| formula | space group | system | method | remark | result | measured |
|---|---|---|---|---|---|---|
| Li₂RbCsI₄ | Imm2 | (100) biaxial strain, ε = +2% | r2SCAN meta-GGA | - | one-third of the trace of the high-frequency dielectric tensor 2.872; direction-averaged n(0) 1.695 | - |
| PdRbKO₂ | C2/m | - | r²SCAN+D3(BJ) | - | one-third of the trace of the high-frequency dielectric tensor 4.133; direction-averaged n(0) 2.033 | - |
| Zn₃MgS₂Se₂ | C2 | - | SG4 | - | one-third of the trace of the high-frequency dielectric tensor 6.044; direction-averaged n(0) 2.458 | - |
| BiBaBS₄ | C2/m | - | r2SCAN meta-GGA | - | one-third of the trace of the high-frequency dielectric tensor 5.805; direction-averaged n(0) 2.409 | - |
| InSnRbBr₆ | P312 | - | DFT (PBEsol) | - | one-third of the trace of the high-frequency dielectric tensor 3.566; direction-averaged n(0) 1.888 | - |
| PtHfLi₄O₆ | C2 | - | DFT (PBEsol) | - | one-third of the trace of the high-frequency dielectric tensor 4.689; direction-averaged n(0) 2.165 | - |
| TaRb₃TeSePo₂ | Cm | - | r²SCAN+D3(BJ)-ATM | - | one-third of the trace of the high-frequency dielectric tensor 4.658; direction-averaged n(0) 2.158 | - |
| Ba₂TeH₂ | I4/mmm | - | r2SCAN meta-GGA | - | one-third of the trace of the high-frequency dielectric tensor 5.126; direction-averaged n(0) 2.264; refractive index difference n_e − n_o -0.034 | - |
| actinium oxide (Ac₂O₃) | P3̄m1 | - | DFT (PBEsol) | - | one-third of the trace of the high-frequency dielectric tensor 4.619; direction-averaged n(0) 2.149; refractive index difference n_e − n_o 0.027 | - |
| Ga3AlP2As2 | Pmm2 | at 0.5 GPa | AK13 | - | one-third of the trace of the high-frequency dielectric tensor 8.486; direction-averaged n(0) 2.913 | - |
| rutile titanium dioxide | P4₂/mnm | shear strain of +3.6% between the [110] and [001] directions | DFT-LDA | - | one-third of the trace of the high-frequency dielectric tensor 8.113; direction-averaged n(0) 2.848 | unstrained TiO2 (rutile, P42/mnm): electronic permittivity = 7.37 (weighted mean over directions), refractive index = 2.9 (larger of the two principal indices) |
| GaRbBrCl₂ | P1 | - | DFT (PBEsol) | - | one-third of the trace of the high-frequency dielectric tensor 2.812; direction-averaged n(0) 1.677 | - |
| ScYSb₂O₈ | I4̄m2 | - | HLE16 | - | one-third of the trace of the high-frequency dielectric tensor 3.810; direction-averaged n(0) 1.952; refractive index difference n_e − n_o 0.172 | - |
| ZnHgCdMg₂Se₅ | Cm | same cell size and shape as Mg₂CdHgZnS₅ | DFT (PBEsol) | doubtful | one-third of the trace of the high-frequency dielectric tensor 6.787; direction-averaged n(0) 2.605 | - |
| Sr₂Ba₄Se₃Te₃ | P1̄ | - | DFT (PBEsol) | - | one-third of the trace of the high-frequency dielectric tensor 5.946; direction-averaged n(0) 2.438 | - |
| KRb₂CsF₄ | Imm2 | - | SG4 | - | one-third of the trace of the high-frequency dielectric tensor 2.145; direction-averaged n(0) 1.465 | - |
| HfSe2 | P21/c | - | DFT (PBEsol) | doubtful | one-third of the trace of the high-frequency dielectric tensor 14.92; direction-averaged n(0) 3.863 | HfSe2 (P-3m1): electronic permittivity = 8.05 (in the basal plane, infrared reflectivity), refractive index = 2.84 (at 589 nm, only one index listed) |
| Sn₂ZnMgSe₃Te | Cm | - | r2SCAN meta-GGA | doubtful | one-third of the trace of the high-frequency dielectric tensor 11.03; direction-averaged n(0) 3.321 | - |
| RhScAl2S6 | R-3 | - | r2SCAN meta-GGA | - | one-third of the trace of the high-frequency dielectric tensor 9.814; direction-averaged n(0) 3.133 | - |
| ZrHfGe₂O₈ | I4̄m2 | - | DFT-LDA | - | one-third of the trace of the high-frequency dielectric tensor 4.396; direction-averaged n(0) 2.097; refractive index difference n_e − n_o 0.102 | - |
| Ga₂STe₂ | Cm | - | DFT (PBEsol) | - | one-third of the trace of the high-frequency dielectric tensor 9.433; direction-averaged n(0) 3.071 | - |
| Ba₄P₂ClBr | P2/m | - | DFT-LDA | doubtful | one-third of the trace of the high-frequency dielectric tensor 5.870; direction-averaged n(0) 2.423 | - |
| Pt₂KSe₃ | R3̄m | - | DFT (PBEsol) | doubtful | one-third of the trace of the high-frequency dielectric tensor 10.29; direction-averaged n(0) 3.208 | - |
| Na₃KO₂ | P4̄m2 | - | HLE16 | - | one-third of the trace of the high-frequency dielectric tensor 2.396; direction-averaged n(0) 1.548 | - |